DFT results

r2SCAN+U gives Ba2NiTe4O10Cl2 in P-1 an electron effective mass at 9° from [11−1] of 1.9 m_e, an electron effective mass at 8° from [111] of 3.1 m_e and an electron effective mass at 25° from [1−10] of 7.2 m_e.